Calculated properties

Rb2NaMnH6 (space group P-3m1) was studied in rev-vdW-DF2, where its magnetization M equals 0.20 μB per atom. The (100) surface of Pt2Ni (space group I4/mmm) (4.1 Å film) was studied in GGA-PBEsol, where its magnetization M equals 0.60 μB per atom. Within r2SCAN+rVV10, VCl₂I (space group Cmcm, orthorhombic) is found to have a magnetization M of 0.50 μB per atom. When NiPt (disordered, Fm-3m) is measured, the saturation moment per atom is 0.25 μB (disordered, vibrating sample magnetometer). intermetallic NiPt (space group P2/m, monoclinic) was studied in r2SCAN+rVV10, where its magnetization M equals 0.59 μB per atom. Within HSE06 hybrid DFT, the (110) surface of GdCu (space group Pm-3m) (12.2 Å film) (remark: doubtful) is found to have a magnetization M of 3.81 μB per atom. Within vdW-DF-cx, intermetallic Pd₄Ni₂Pt₃ (space group Fmm2, orthorhombic) is found to have a magnetization M of 0.31 μB per atom. Within HSE06 hybrid DFT, intermetallic TiAg₂Al (space group P4/mmm, tetragonal) is found to have a magnetization M of 0.37 μB per atom. A (112̄0) slab of Mn₃N (manganese nitride) (space group P6̄m2, hexagonal) (5.1 Å thin film) was studied in GGA-PBEsol (remark: doubtful), where its magnetization M equals 0.29 μB per atom. ZnVO3 (space group P-1) was studied in vdW-DF-C09, where its magnetization M equals 0.20 μB per atom. intermetallic Fe₃Co₂Ni₅ (space group P2/m, monoclinic) was studied in r2SCAN meta-GGA, where its magnetization M equals 1.56 μB per atom. Within GGA-PBEsol, the Ta₆Fe₇ mu phase(101̄1) surface (8.2 Å thin film) is found to have a magnetization M of 0.74 μB per atom. Within TM, intermetallic CoCuAl (space group P2₁/m, monoclinic) is found to have a magnetization M of 0.51 μB per atom.